Simulation summary

DFT-PBEsol gives substitutional silver on the gallium site (site 1 of 3) in Ga7Te10 (space group R32, #155) (on 1 of 14 sublattice sites) (remark: doubtful) a net spin magnetization integrated over the cell of 0.153 Bohr magnetons and a highest spin magnetic moment among all atomic sites of 0.014 Bohr magnetons. r2SCAN+D3(BJ) gives substitutional sulfur on the oxygen site (next to 1 Ge and 1 Hf) in Sr3HfGe2O9 (space group P-3m1, #164) (on 1 of 27 sublattice sites) a substitutional energy of 4.53 eV. HSE06+D3(BJ) predicts that ZrMo3S7Cl (space group P1, #1) (closely spaced impurity pair) (remark: doubtful: it includes the strain energy of another functional's geometry) has an energy of the pair relative to the two isolated defects of 0.382 eV. DFT-HSE06 gives the InAlSe2 (010) surface (space group P-1, #2) (film 5.0 angstroms in thickness) a conduction band minimum below the vacuum level of 3.43 eV. DFT-HSE06 predicts that a neutral La vacancy (9-fold site) in La3W2N6 (space group I4/mmm) (33-atom cell, from the pure elements) (remark: doubtful: it includes the strain energy of another functional's geometry) has a formation energy of 3.42 eV. DFT-HSE06 gives Cd substituting for Mn in KMnF3 (space group Pnma) (1 in 8) (remark: not the ground state) a net spin magnetization integrated over the cell of 35 Bohr magnetons and a highest spin magnetic moment among all atomic sites of 4.473 Bohr magnetons. rev-vdW-DF2 gives a neutral missing selenium atom (next to 2 Te) in BaTeSe (space group Imm2, #44) (supercell of 36 atoms) a mean density of states in a window of roughly ±0.4 eV centred on EF of 0.160 states/eV per atom. HSE12s gives the Au2GeBi2 (010) surface (space group P-1, #2) (film 12.0 angstroms in thickness) a work function of 4.15 eV.